DFT results

FeB-type titanium monosilicide, +4.5% shear strain between [001] and [010] | DFT (r2SCAN) | mean distance to the nearest neighbour 2.448 Å | shortest distance from Ti to its first shell of neighbours 2.543 Å | longest distance from Ti to its first shell of neighbours 2.753 Å
MoTiTe4 [P2/m, #10] | rev-vdW-DF2 | volume 25.5 Å³/atom
Cr4Al3 [I4/mmm, #139], +0.8% biaxial strain in the (001) plane | MACE-MPA-0 (machine-learned potential) | volume 13.1 Å³/atom
NiZrO3 [R-3] | GAM (remark: doubtful) | hole mass (harmonic mean over directions) 6.960 m_e
Sn3STe2 [C2/m, #12], on the lattice of Ge3STe2 | DFT-LDA | calculated band gap 0.00 eV
Mg5S3Se2 [Cm, #8] | DFT (r2SCAN) | formation energy -1.57 eV/atom
TaNb3As2N2 [Cm], at 4.5 GPa | PET-OMat-S (machine-learned potential) | volume 14.0 Å³/atom
MgHg3Se4 [R3m, #160] | PET-OMAD-S (machine-learned potential) | bulk modulus 48 GPa
Zn4O3Te [I-42m, #121] | DFT (PBEsol) | bulk modulus 104 GPa
Pt5Au [Cmmm, #65] | DFT (r2SCAN) | density of states within about 0.2 eV of the Fermi level 1.277 states/eV per atom
Ag2Bi2ZrO4Se2 [I4/mmm, #139], -0.75% biaxial strain in the (001) plane | DFT (r2SCAN) | hole mass (harmonic mean over directions) 0.573 m_e | median energy of the optical transitions 4.447 eV | energy relative to the unstrained cell 1.725 meV/atom | mean in-plane stress, positive in tension -2.070 GPa
Ti3MoCu2 [P-3m1, #164] | EAM (force field) | shear modulus (Hill average) 42.70 GPa | Young's modulus (Hill average) 113.7 GPa | elastic constant C11 192.0 GPa | elastic constant C12 85.26 GPa | elastic constant C13 60.04 GPa | elastic constant C33 220.0 GPa
YScO4 [Cm, #8] | AM05 | hole mass (harmonic mean over directions) 1.889 m_e
Zn2SnPbAs4 [Ama2] | SevenNet-0 (machine-learned potential) | shear modulus (Hill average) 12.24 GPa | Young's modulus (Hill average) 33.91 GPa | Poisson's ratio (Hill average) 0.385 | longitudinal speed of sound in a polycrystal 3.369 km/s | transverse speed of sound in a polycrystal 1.459 km/s | elastic Debye temperature 163.0 K
CH4N2S [P-421m] | HSE12s (remark: doubtful) | hole mass (harmonic mean over directions) 2.340 m_e
C2H2Cl4 [P2_1/c, #14] | rev-vdW-DF2 (remark: doubtful) | hole mass (harmonic mean over directions) 2.960 m_e
Co3Fe [Pmmn, #59] | SevenNet-l3i5 (machine-learned potential) | volume 10.6 Å³/atom
NpGa2 [Fd-3m, #227] | MACE-MPA-0 (machine-learned potential) | formation energy -0.20 eV/atom
C22H12N2O2S [P-1], at 4 GPa | r2SCAN+D3(BJ) (remark: doubtful) | electron effective mass 3.76 m_e
WMoPAs3 [Cm, #8] | PET-OMat-S (machine-learned potential) | formation energy -0.22 eV/atom
C17H15NO4 [P1], +2% biaxial strain in the (001) plane, other dimensions held | HSE06+D3(BJ) | calculated band gap 3.43 eV
Fe3SnCd2 [P4/mmm, #123], on the lattice of Fe3GaCd2 | DFT (PBEsol) | density of states within about 0.2 eV of the Fermi level 0.986 states/eV per atom | spin polarisation near the Fermi level -59.79 % | largest spin moment on one atom 2.461 μB | orbital moment of the most magnetic element 0.073 μB
TaTi5Fe4Cu2 [I4/mmm, #139] | MACE-MPA-0 (machine-learned potential) | elastic constant C44 66.19 GPa | Poisson's ratio (Hill average) 0.329 | longitudinal speed of sound in a polycrystal 5.441 km/s | transverse speed of sound in a polycrystal 2.749 km/s | elastic Debye temperature 383.7 K
SrNiCuZn [R3m, #160] | MACE-MPA-0 (machine-learned potential) | formation energy -0.19 eV/atom